DFT results

Crystal, Case, Functional, Remark, Transition level above valence band of In0.5Ga0.5As (+1/-1) [eV], Transition level above valence band of In0.5Ga0.5As (0/-1) [eV]
interstitial H near the interface of Al2O3 on As-terminated In0.5Ga0.5As(001), "1.6 Å into the In0.5Ga0.5As from interface 2, the lower As-terminated (001) face of In0.5Ga0.5As against Al2O3, bonded to 1 As at charge +1, bonded to 1 As at charge -1", r²SCAN, one site in one model; one charge is only metastable; not converged with the cell's size; the same calculation in HSE06 missed its lab check, 0.37, 0.35